Simulation summary

- Zr3Pd2Zn in P4mm, Au substituting for Pd (13-fold site), 1 in 8: GGA-PBEsol average DOS within approximately ±0.4 eV of the Fermi level 0.770 states/eV per atom
- MgAg2TiS4 in I-4, (100) surface, 5.6 Å film: HSE computed band gap 2.88 eV
- Au4Si in I-42m, (110) surface, 12.0 Å film: r²SCAN average DOS within approximately ±0.2 eV of the Fermi level 0.150 states/eV per atom
- Mg3CdO4 in Pmn21, Hg substituting for Cd, 1 in 4: BEEF-vdW (remark: doubtful: it includes the strain energy of another functional's geometry) energy of substitution 1.84 eV
- (101)-oriented As1 F1 La1 Rh1 surface in P4/nmm, film thickness 10.9 Å: r²SCAN vacuum work function 2.54 eV
- Al6 As5 P1 in Cm: LDA (remark: doubtful: it includes the strain energy of another functional's geometry) formation energy from the elements -0.49 eV per atom
- stannous sulfide (SnS) in Amm2, aluminum incorporated on the tin sublattice (4-fold site), dopant: Al, 16.7%: r²SCAN+rVV10 (remark: doubtful: the cells may differ in a second way, such as a distortion that only some of them made, so their differences needn't come from the stated change) average distance from the dopant site to its 4 nearest neighbors 2.260 Å, per-atom volume change ΔV/V0 -1.984 %
- Ge2Bi2Se5 in Cm: HSE computed band gap 0.64 eV